crystal	symmetry	system	theory	remark	result
the reaction Co(NO)* → Co* + NO* on Co/Si-terminated CoSi(100)	-	-	optB88-vdW//rev-vdW-DF2	this method puts whole depositions too far uphill	surface reaction energy ΔE, each adsorbate in its own cell 0.56 eV
H interstitial defect near the Al₂O₃–GaN(0001) interface	-	3.5 Å from interface 2 toward the GaN bulk, N-polar GaN(0001̄) in contact with Al₂O₃, +1 charge state bonded to 1 N, -1 charge state bonded to 3 Ga	r2SCAN	one site in one model; one charge is only metastable; its depth differs with its charge; the same calculation in HSE06 missed its lab check	(+1/-1) charge transition level above the VBM of GaN 2.39 eV
gas-phase dissociative ionization e⁻ + GaMe2(SiH3) → GaMe(SiH3) + CH3⁺ + 2 e⁻	-	-	B2GP-PLYP-D3(BJ)//ωB97X-D3(BJ)	not checked against measurements	0 K thermochemical limit for the reaction 12.85 eV
homogeneous gas-phase silylation step SiCl₄ + SiHCl₃ → Si₂Cl₆ + HCl	-	-	r2SCAN-D4//ωB97X-D3(BJ)	not checked against measurements	Δ_rH(298 K) 89.3 kJ/mol
free-standing (0001) film of 12 cation layers cut from layered hexagonal (P63/mmc) AlN	-	indices in the a, b, c = 3.3, 3.3, 4.1 Å setting, adsorbate-free	HSE06 on r2SCAN+rVV10 geometries	not checked against measurements; the k-mesh can miss a band edge	χ (bulk CBM, two-surface average) 0.67 eV
an NbOI2-type monolayer of NbOCl2	-	at -4% biaxial strain, relaxed from a polar start	r2SCAN+rVV10	this method missed its lab check; it has no polar well	polar displacement of the metals along the metal-oxygen chain axis 0.000 Å
perovskite CaZrO3	-	(111) film at 0% biaxial strain, space group P21/c	r2SCAN+rVV10	not checked against measurements	O contribution to the valence band maximum 0.96; Zr-projected weight of the conduction band edge 0.86; O-projected weight of the conduction band edge 0.08; Ca-projected weight of the conduction band edge 0.06
SiPh(OMe)3 adsorbed on 4H-SiC(0001), with one OH on each top Si atom	-	coverage 0.56 per nm², intact	HSE06-D3//r2SCAN+rVV10	not checked against measurements; an idealized termination	E_ads (negative for stable adsorption) -0.92 eV
ZrCp(NMe2)3 adsorbed on Si0.5Ge0.5(100)-(2×1), with one H on each dimer atom	-	molecular adsorption, coverage 0.82 nm⁻²	ωB97M-V//r2SCAN+rVV10	not checked against measurements; one random arrangement of the alloy	E_ads (negative for stable adsorption) -0.83 eV
hydroxylated (1̄11) surface of monoclinic ZrO₂, with 4.5 bridging OH groups per nm²	-	reaction O-[C6H11]* + Ru(EtCp)2 → O-Ru(EtCp)* + [C6H11]EtCp (Ru(EtCp)2 = bis(ethylcyclopentadienyl)ruthenium) at a full inhibitor layer of 3-hexyne (bound by hexyne + H* → C6H11*; 3.0 per nm²), less one molecule per cell,, in-plane cell area 1.33 nm²	r2SCAN+rVV10	not checked against measurements; from a constrained structure, not a true saddle; the reference layer relaxed to a lower form	energy of the transition state with respect to the separated reactants 2.60 eV; surface reaction barrier starting from the adsorbed state 3.40 eV
the aqueous conversion of C4H3O4⁻ (singlet, protonated at carboxyl O) to C4H3O4⁻ (singlet, closed by a hydrogen bond from an acidic OH to another of its oxygens, protonated at carboxyl O)	-	ligand, in any protonation state: maleate	ωB97M-V/SMD//B3LYP-D4 with 12 explicit outer waters and a learned potential's vibrations	not checked against measurements; unsure by about 10 kJ/mol	ΔG⦵ at 25 °C 0.0 kJ/mol
the reaction CH2CH* → CH2C* + H* on Si-terminated NbSi2(10-12)	-	-	RPBE//rev-vdW-DF2	not checked against measurements	surface reaction energy ΔE, each adsorbate in its own cell 0.11 eV
amorphous In-Ga-Zn-O (In:Ga:Zn = 1:2:1)	-	In atom (neighbours O at 2.09, 2.11, 2.16, 2.18 and 2.27 Å; nearest metal Ga at 2.97 Å; 3.97 Å from the defect) at an O vacancy holding one H (charge 0; as H on metal; the missing O was bonded to 1 In, 1 Ga and 1 Zn; nearest metals In at 2.0 Å, Zn at 2.1 Å, Ga at 2.5 Å, Ga at 3.2 Å and Zn at 3.5 Å)	r2SCAN	not checked against measurements; a learned potential made the glass; this method's Ga and In couplings were 30 to 70% too small in two measured radicals; the isotropic part lacks core polarization; this form is never the stable one in HSE06	isotropic hyperfine constant A_iso of ¹¹⁵In -43.3 MHz; principal hyperfine parameter A_ii of ¹¹⁵In (smallest in magnitude) -41.4 MHz; ¹¹⁵In HFCC (intermediate-magnitude principal component) -42.5 MHz; strongest principal hyperfine coupling to the indium-115 nucleus -46.0 MHz
gas-phase reaction Zr(OMe)4(NH2Me) → Zr(OMe)4 + MeNH2	-	-	PBE0-D3(BJ)	-	reactant Zr-N distance to the leaving group 2.450 Å; total Wiberg-Mayer bond order to the leaving ligand 0.27; compliance-based force constant of the bond that breaks 74 N/m; total Bader charge of the departing ligand in the reactant complex 0.07 e; D_e to unrelaxed fragments 100 kJ/mol
Co adatom (single) on Co(0001), top layer Co_3Al in composition	-	-	RPBE	the same calculation in r2SCAN+rVV10 missed its lab check on metal adatoms; the added element's arrangement is assumed	energy of adsorption from the free atom (negative for stable adsorption) -3.475 eV
Ce-doped polar orthorhombic ZrO₂ (Pca2₁) with Ce on 6.25% of cation sites	-	(001) film, -1% biaxial strain, one Zr₃₀Ce₂O₆₄ SQS, lowest-barrier unconstrained switching path found, 32 f.u.	HSE06 on r2SCAN+rVV10 geometries	not checked against measurements	polarization reversal barrier 30.3 meV per formula unit
a-HfO₂ slab with 6.7 surface OH per nm²	-	(cyclopentadienyl)tris(dimethylamido)hafnium adsorbed on a full inhibitor layer of 2,2,6,6-tetramethyl-3,5-heptanedione (enol) (bound by Hthd + OH* → C11H19O2* + H2O; 1.7 per nm²), less one molecule per cell,, in-plane cell area 1.19 nm²	transition-state theory on rev-vdW-DF2//r2SCAN+rVV10	not checked against measurements; one patch of a glass that a learned potential made; with estimated vibrations	E_a(molecular desorption, 250 °C) in the Arrhenius rate law 0.80 eV; 150 °C rate constant for desorption as the intact molecule, as log10(k/s⁻¹) 9.6; 250 °C rate constant for desorption as the intact molecule, as log10(k/s⁻¹) 11.4; 350 °C rate constant for desorption as the intact molecule, as log10(k/s⁻¹) 12.6
reaction of the F⁻ anion with Si(OH)₃–OSiH₃ (model compound for SiO₂) that cleaves the Si–O linkage in water	-	plus 2 explicit H2O, etchant conc. 1 M, proceeding associatively	ωB97M-V/C-PCM//B3LYP-D4	this method missed its lab check	ΔG of the reactant complex vs. separated reactants (25 °C) -9.0 kJ/mol; G(TS1) − G(separated reactants) for Si–F formation at 25 °C 19.7 kJ/mol; ΔG of the adduct intermediate with respect to the separate reactants at 25 °C 5.1 kJ/mol; ΔG‡(TS2) with respect to the separated reactants for Si–O bond scission at 25 °C 40.3 kJ/mol; Gibbs free energy of the product complex relative to the separated reactants at 25 °C 8.3 kJ/mol
gas-phase ion-pair formation e⁻ + c-C5HF7 → C5F7⁺ (SMILES FC1=[C]C(F)(F)C(F)(F)C1(F)F) (rearranged) + H⁻ + e⁻	-	parent molecule: 1,3,3,4,4,5,5-heptafluorocyclopentene	B2GP-PLYP-D3(BJ)//ωB97X-D3(BJ)	not checked against measurements	0 K thermochemical limit for the reaction 12.49 eV
a-SiO₂ slab with 4.1 surface OH per nm²	-	reaction [C5H9O2]* + HfCl4 → Cl* + [C5H9O2]HfCl3 at a full inhibitor layer of pivalic acid (bound by tBuCOOH + OH* → C5H9O2* + H2O; 2.8 per nm²), less one molecule per cell,, surface cell area 1.45 nm², p = 10 Pa	transition-state theory on r2SCAN+rVV10	not checked against measurements; one patch of a glass that a learned potential made; the slab has a lower form; with estimated vibrations	log10(A / s⁻¹) for the reaction from the adsorbed state at 250 °C 13.1; decadic logarithm of the rate coefficient in s⁻¹ for reaction out of the adsorbed state at 250 °C -1.7
the reaction BF* → B* + F* on Rh(111)	-	-	optB88-vdW//rev-vdW-DF2	the same calculation in rev-vdW-DF2 missed its lab check	energy barrier for the surface reaction from the adsorbed initial state 2.58 eV
rutile-based superlattice of TiO₂ and HfO₂ layered parallel to the (001) plane	-	3 and 1 cation planes in turn, stress-free, space group Imma	r2SCAN+rVV10	not checked against measurements	effective number of nearest neighbors around Hf 6; maximum atomic displacement of Hf relative to its ideal position 0.00 Å; maximum atomic displacement of O relative to its ideal position 0.09 Å
amorphous Si₃N₄ with 4.3×10¹⁴ cm⁻² NH₂ and 4.3×10¹⁴ cm⁻² NH	-	reaction ZrCp(NMe2)3 → ZrC11H23N3* (in which the surface's N-Si bond parts; ZrCp(NMe2)3 = (cyclopentadienyl)tris(dimethylamido)zirconium), surface cell area 1.16 nm², p = 10 Pa	transition-state theory on optB88-vdW//r2SCAN+rVV10	r2SCAN+rVV10 missed its lab check on sticking probabilities; its edge-sharing tetrahedra may be unusually reactive; one patch of a glass that a learned potential made; other bonds change too; the slab has a lower form; with estimated vibrations	log10(net TOF / s⁻¹) at 150 °C, without competing reactions -9.1; log10(net TOF / s⁻¹) at 250 °C, without competing reactions -8.1; log10(net TOF / s⁻¹) at 350 °C, without competing reactions -7.5; log10(net TOF / s⁻¹) at 450 °C, without competing reactions -7.0
amorphous In-Ga-Zn-O (In:Ga:Zn = 1:3:6)	-	O atom (neighbours Zn at 1.90 Å (which has 4 O), Zn at 1.97 Å (4 O), Zn at 2.00 Å (4 O), Zn at 2.09 Å (5 O); 3.06 Å from the defect) at an O vacancy holding one H (charge -1; as H on metal; the missing O was bonded to 2 Ga and 2 Zn; nearest metals Ga at 1.3 Å, Zn at 1.8 Å, Zn at 2.0 Å, Zn at 3.1 Å and Ga at 3.6 Å)	r2SCAN ΔSCF	not checked against measurements; a learned potential made the glass; metals trap two of the electrons, and in HSE06 such forms are almost never as stable as charge +1; includes a lasting rearrangement of the glass; without the cell's charged background, about 0.2 eV higher per unit of positive charge	O 1s core-level binding energy shift relative to the O average in the defect-free film -0.18 eV
the aqueous cleavage of the Si-Si bond of Si(SiH3)2(OH)-SiH3 (a cluster model of silicon) by water	-	1 further explicit water, in pure water, direct path with no adduct	ωB97M-V/SMD//B3LYP-D4	this method missed its lab check; the change with temperature is unreliable	Δ‡G at 80 °C (greatest increase from the reactants or any preceding local minimum) 138.4 kJ/mol; log10 of the per-bond transition state theory rate in s⁻¹ at 80 °C in pure H2O -7.6; Δ‡G at 160 °C (greatest increase from the reactants or any preceding local minimum) 149.9 kJ/mol; log10 of the per-bond transition state theory rate in s⁻¹ at 160 °C in pure H2O -5.1
nickel disilicide	#225	isolated 0.62 nm thick (111) slab, 6 atomic layers, Si termination top and bottom, bulk-truncated d_12(Si–Ni) = 0.78 Å, ordered O adatoms (8 nm⁻²) on the top face only, 300 K, I ∥ [12̄1]	RPBE on rescaled r2SCAN geometries	not checked against measurements	width-normalized ballistic conductance 3.27 G₀/nm; ballistic conductance per unit cross-sectional area 0.400 ×10¹⁵ S/m²; (G_bal/A)/(G_bal/A)_bulk 0.645; conductivity normalised by its bulk value at the same constant τ 0.450
the gas-phase protolysis Mo(CH2CHCH2)Cp(CO)2 + HCl → Mo(CH2CHCH2)Cl(CO)2 + CpH	-	-	PBE0-D3(BJ)//ωB97X-D3(BJ)	the same calculation in ωB97M-V missed its lab check on transition metals' reaction enthalpies	Δ_rH(298 K) 109.9 kJ/mol
the gas-phase reaction Co(CO)2(NO)(PEt3) → Co(CO)(NO)(PEt3) + CO	-	-	ωB97M-V//PBE0-D3(BJ)	this method missed its lab check; the functionals disagree widely; spin-contaminated	bond dissociation enthalpy at 298 K 125.2 kJ/mol; Gibbs energy change on reaction at 298 K and 1 bar 75 kJ/mol; Gibbs energy change on reaction at 500 K and 1 bar 40 kJ/mol; Gibbs energy change on reaction at 700 K and 1 bar 5 kJ/mol
3C-SiC:Ga (F-43m, [Ga] = 3.0×10²¹ cm⁻³, 6.25% of Si sites)	-	periodic neutral impurities, r2SCAN lattice of the undoped host, spin-orbit coupling neglected	HSE06 on r2SCAN geometries	this method missed its lab check	optical (conductivity) effective mass of holes 0.710 m_e; bare free-carrier plasmon energy 2.42 eV
hydroxylated anatase TiO2(001), with 4.7 terminal OH per nm²	-	surface Ti atom (bonded to 5 O, and to N of the adsorbate; 1.5 Å below the adsorbate-free surface's top heavy atom) beside intact adsorbed SiMe3(NMe2), coverage 0.78 per nm²	PBEsol ΔSCF on r2SCAN+rVV10 geometries	its lab check passed, but had no case like this; the real surface's full reconstruction is left out; at best metastable, as a reacted form is lower; less sure for a transition metal in a compound	Ti 2p3/2 binding energy shift relative to the substrate peak -0.15 eV
aqueous cleavage of the Si-P bond of SiH2(OH)-PH2 (a cluster model of phosphorus-doped silicon) by HF2⁻	-	plus 3 explicit H2O, etchant conc. 1 M, proceeding associatively	PBE0-D3(BJ)/SMD//B3LYP-D4	this method missed its lab check; rough, as its top isn't a saddle	Δ‡G at 25 °C (greatest increase from the reactants or any preceding local minimum) 47.5 kJ/mol; log10 k (Eyring, per bond, k in s⁻¹, 25 °C, 1 M etchant) 4.5
initially clean α-Al₂O₃(0001) surface after adsorption of 5.1 HF molecules per nm²	-	1.37 nm² slab cell	r2SCAN+rVV10	a rebuilt layer, which a real surface needn't reach; from a provisional projection	mean ICOHP of the intact O–Al back bonds before modification, for surface O bonded to 1 H of the added atoms -5.69 eV; ⟨ICOHP⟩ of intact O–Al backbonds, after modification, surface O with 1 added H -4.28 eV